| compound | space group | case | method | remark | ΔH_f [eV/atom] |
|---|---|---|---|---|---|
| Li₄BiH₄ | I4/m | - | GGA-PBEsol | - | -0.18 |
| TaSiGe2 | P-4m2 | - | rVV10 | - | 0.66 |
| Li₂Pb | Fd3̄m | - | PET-OMat-S (machine-learned potential) | - | -0.17 |
| cubic CsMnF₃ | Pm3̄m | - | GGA-PBE | doubtful: it includes the strain energy of another functional's geometry | -2.48 |
| In₂TeSe | R3m | - | r²SCAN+D3(BJ) | - | -0.54 |
| NbSiC₂ | P3m1 | P3m1 ordering, 12% unlike pairs | GGA-PBE | - | -0.05 |
| Ge₂ZrHfO₆ | Pmm2 | - | DFT-LDA | doubtful: it includes the strain energy of another functional's geometry | -2.63 |
| Cu₆GaAlF₁₂ | R3̄m | - | GGA-PBE | doubtful: it includes the strain energy of another functional's geometry | -1.62 |